Computed values

formula; symmetry; system; functional; result
BiIn3Te2; I4/mmm; interstitial fluorine (F_i); r2SCAN; "F–host binding energy for a single guest atom 2.51 eV; volume change on inserting one F atom 20.3 Å3; change in total magnetization of the cell upon insertion of one F atom 0.00 μB"
La4Bi2O9; P1; -; r2SCAN; "ρ 6.22 g cm⁻³; energy above the lowest-energy combination of other phases 96 meV/atom; atomization energy per atom 5.88 eV per atom"